PBE+D3(BJ) run on 6H-CdI2 [P-3m1], sheet, 2 layers finished: electron affinity = 3.9 eV
PBE+D3(BJ) run on SnSiO₄ [P2₁, monoclinic], (100) facet, 9.3 Å slab finished: electron affinity = 5.5 eV
r2SCAN run on Al₂GaP₃ [P3m1, trigonal], (112̄0) facet, 5.8 Å slab finished: electron affinity = 5.0 eV
PBEsol run on Al₂PAs [P3m1, trigonal], (112̄0) facet, 5.9 Å slab finished: electron affinity = 4.5 eV
LDA run on Zn2SSe [P3m1], (11-20) surface, 7.9 Å film finished: electron affinity = 3.6 eV
WC run on ZnCdSeTe [R3m, rhombohedral], (112̄0) facet, 4.4 Å slab finished: electron affinity = 3.2 eV
PBEsol run on VTaO₅ [P2₁/m, monoclinic], (010) facet, 3.7 Å slab finished: electron affinity = 5.0 eV
PBE+D3 run on 2H-GaP, (101̄0) facet, 10.0 Å slab finished: electron affinity = 3.6 eV; vs expt.: GaP (cubic, F-43m): electron affinity = 4 eV
PBE run on Zn₃CdS₄ [P3m1, trigonal], (112̄0) facet, 7.8 Å slab finished: electron affinity = 3.9 eV
PBE run on diaspore (HAlO₂), (010) facet, 4.3 Å slab finished: electron affinity = 4.7 eV
PBE run on layered hexagonal AlN [P6₃/mmc, hexagonal], (101̄0) facet, 8.6 Å slab finished: electron affinity = 2.8 eV; vs expt.: AlN (phase not stated): electron affinity = 1.9 eV (clean surface, approximate)
HSE06@PBE run on PbFCl-type ZrOS, (100) facet, 9.0 Å slab finished: electron affinity = 3.8 eV
PBEsol run on GeSiCSn [R3m], (11-20) surface, 7.5 Å film finished: electron affinity = 4.3 eV
HSE06@PBE run on SnPt2S6 [C2/m], sheet, 2 layers finished: electron affinity = 4.6 eV
r2SCAN run on HfTiC2 [R-3m], (10-10) surface, 3.7 Å film finished: electron affinity = 3.4 eV
r²SCAN+rVV10 run on AgInS2 [Pna21], (010) surface, 8.2 Å film finished: electron affinity = 4.5 eV